First-principles data

## F⁻-induced Ge–H bond scission in the SiGe model cluster Ge(SiH3)(OH)2–H in water, associative pathway, 3 additional explicit waters, etchant concentration 1 mol/L
DLPNO-CCSD(T)/CBS//B3LYP-D4 plus ωB97M-V/SMD solvation results
remark: this method missed its lab check; the change with temperature is unreliable; ωB97M-V's barriers for Ge and SiGe are far above those from measured etch rates
per-bond log10 TST rate (rate in s⁻¹) for 1 M etchant at T = 80 °C: -10.2